DFT results

We ran HSE on C at an interstitial site (C_{i}) in monoclinic gallium sesquioxide (charge +1, spin 1/2, about C1 symmetry, nucleus: O with 1 C at 1.40 Å and 2 Ga at 1.93 to 2.10 Å, 1.4 Å from the atom with the most spin) (remark: this charge is never the stable one; the sign means little, as η is near 1) and found that its ¹⁷O quadrupolar coupling constant C_Q is -6.92 MHz and its η_Q is 0.90.

We ran r²SCAN on HSE06 geometries on Al on Si's site next to Si on Hf's site in HfSiO4 (I41/amd) (charge -2, spin 1/2, about C1 symmetry, nucleus: O with 2 Si at 1.65 to 1.76 Å and 1 Hf at 2.35 Å, 1.76 Å from the atom with the most spin) and found that its ¹⁷O quadrupolar coupling constant C_Q is -4.63 MHz and its Voronoi atomic spin population ρ is 0.050 electrons.

We ran r²SCAN on HSE06 geometries on S on O's site next to Sn on Si's site in α-quartz SiO2 (P3221) (charge +3, spin 1/2, about C1 symmetry, nucleus: O with 2 Si at 1.61 to 1.62 Å, 2.97 Å from the atom with the most spin) and found that its ¹⁷O quadrupolar coupling constant C_Q is -5.11 MHz and its Voronoi atomic spin population ρ is 0.030 electrons.

When an Ag-for-Hf substitution (AgHf) in m-hafnium(IV) oxide (charge -2, spin 1/2, about C1 symmetry, nucleus: O with 4 Hf at 2.10 to 2.27 Å, 4.47 Å from the atom with the most spin) is calculated with r²SCAN on HSE06 geometries, the ¹⁷O quadrupolar coupling constant C_Q is -0.66 MHz and the Voronoi atomic spin population ρ is 0.016 electrons.

When a F-for-O substitution adjacent to a Ge-for-Al substitution (FO–GeAl) in α-aluminum(III) oxide (R-3c, rhombohedral) (charge -1, spin 1/2, about C1 symmetry, nucleus: O with 3 Al at 1.77 to 1.87 Å, 2.72 Å from the atom with the most spin) is calculated with r²SCAN on HSE06 geometries (remark: this charge is never the stable one), the ¹⁷O quadrupolar coupling constant C_Q is 3.30 MHz and the Voronoi atomic spin population ρ is 0.046 electrons.

When a B-for-Mg substitution adjacent to a Ti-for-Mg substitution (BMg–TiMg) in rock salt magnesium monoxide (charge +1, spin 1, about C1 symmetry, nucleus: O with 5 Mg at 2.05 to 2.13 Å and 1 Ti at 2.20 Å, 2.2 Å from the atom with the most spin) is calculated with r²SCAN on HSE06 geometries, the ¹⁷O quadrupolar coupling constant C_Q is -0.44 MHz and the Voronoi atomic spin population ρ is 0.048 electrons.

When C on O's site next to N on O's site in HfZrO4 (Pc) (polar orthorhombic phase, Hf and Zr in alternate (001) planes, charge 0, spin 1/2, on the O site with 2 Hf and 2 Zr at a mean 2.19 Å and the O site with 2 Hf and 2 Zr at a mean 2.19 Å, about C1 symmetry, nucleus: O with 2 Zr at 2.03 to 2.18 Å and 1 Hf at 2.10 Å, 2.73 Å from the atom with the most spin) is calculated with r²SCAN on HSE06 geometries, the ¹⁷O quadrupolar coupling constant C_Q is 1.36 MHz and the Voronoi atomic spin population ρ is 0.030 electrons.

When C on O's site next to Ca on Zr's site in monoclinic ZrO2 (P21/c) (charge -1, spin 1/2, on the O site with 3 Zr at a mean 2.09 Å, about C1 symmetry, nucleus: O with 3 Zr at 2.04 to 2.16 Å, 2.74 Å from the atom with the most spin) is calculated with HSE (remark: the sign means little, as η is near 1), the ¹⁷O quadrupolar coupling constant C_Q is 0.53 MHz and the η_Q is 0.93.